First-principles data

C5FeO5 (C2/c, No. 15) (at 3 GPa) was studied in HSE06+D3 (remark: doubtful: two programs disagree under rVV10), where its electron effective mass equals 3.04 electron masses.
W7Ti2 (P-3m1, No. 164) was studied in LDA, where its density of states within about 0.2 eV of the Fermi level equals 0.727 states/eV per atom.